Calculated properties

formula	case	functional	remark	ε(+3/+2) − E_VBM, GaAs [eV]	ε(+3/+1) − E_VBM, GaAs [eV]	ε(+2/+1) − E_VBM, GaAs [eV]
As vacancy near the interface of pseudomorphic Al0.25Ga0.75As on GaAs(001)	at a depth of 7.8 Å in the Al0.25Ga0.75As from interface 2, with 1 Al + 3 Ga as nearest neighbors	TASK	one site in one model; one charge is only metastable; the same calculation in HSE06 missed its lab check	-0.12	-0.31	-0.51